Calculated properties

Task: estimate the WC result for N2VZr (Pmma, no. 51) (remark: doubtful: it includes the strain energy of another functional's geometry).
Answer: ΔE_f -1.37 eV/atom

Task: estimate the DFT-r2SCAN result for AuRbSSe (Pmc2_1, no. 26).
Answer: average electron effective mass 0.65 m₀

Q: What does DFT-PBEsol give for Ru2Co (C2/c) (remark: doubtful)?
A: The direction-averaged ω_p is 5.034 eV.

Q: What does PBEsol+D3(BJ) give for As2Ga6P3Sb (Cm, no. 8)?
A: The ΔE_f is -0.24 eV/atom.

As measured, CaCrO4 (I41/amd) has a = 7.25, c = 6.34 Å (ZrSiO4 type) and a density of 3.12 g/cm³.
Task: estimate the DFT-PBEsol result for CaCrO4 (I4_1/amd, no. 141).
Answer: cell length a 7.226 Å, cell parameter along the c axis 6.222 Å, volumetric mass density 3.191 g/cm3, mean nearest-neighbour (NN) spacing 1.767 Å, min. Cr–1NN distance 1.645 Å and longest Cr–neighbour distance in the first coordination sphere 1.645 Å

Task: estimate the DFT-r2SCAN result for BiInLu2O6 (R3, no. 146) (remark: without LO-TO splitting).
Answer: highest-frequency Γ mode without LO–TO splitting 605 cm⁻¹

Q: What does DFT (LDA) give for Al2As5Ga2In (I-4m2, no. 119)?
A: The theoretical energy gap is 0.68 eV.

Q: What does DFT-r2SCAN give for Al5As3P2 (I-4m2, no. 119) (at p = 1.5 GPa)?
A: The lowest zone-centre optic mode frequency (negative when imaginary) is 81.57 cm⁻¹, the mean electronic dielectric constant ε_∞ is 7.802 and the static refractive index n(0) averaged over directions is 2.793.

Task: estimate the MEAM (force field) result for FeMn5 (P-62m, no. 189) ([11-20]–[1-100] shear strain: +2.25%) (remark: without LO-TO splitting).
Answer: highest-frequency Γ mode without LO–TO splitting 238 cm⁻¹

Q: What does rev-vdW-DF2 give for GeNb2O8Sr (C2/m, no. 12)?
A: The cell volume per atom is 15.2 Å³ per atom.

Q: What does DFT-r2SCAN give for ScNi4Cu (F-43m) (at 4 GPa)?
A: The cell volume per atom is 12.0 Å³ per atom.

Task: estimate the PET-OMat-S+D3(BJ) (machine-learned potential) result for Ba2BrN (R-3m, no. 166).
Answer: ΔE_f -1.41 eV/atom

Q: What does r2SCAN+D4 give for GaInO3 II (uniaxial [11-20] strain of -0.75%) (remark: without LO-TO splitting)?
A: The highest-frequency Γ mode without LO–TO splitting is 681 cm⁻¹.

Task: estimate the SG4 result for H6LaRh (R-3m, no. 166).
Answer: ΔE_f -0.47 eV/atom

Q: What does DFT (LDA) give for CaNi4O8 (R-3m) (remark: doubtful: it includes the strain energy of another functional's geometry)?
A: The ΔE_f is -1.37 eV/atom.

Q: What does DFT-PBEsol give for HfIn6Mg2Zr3 (I4mm, no. 107)?
A: The electronic density of states near the Fermi level (within about 0.4 eV) is 0.558 states/eV per atom.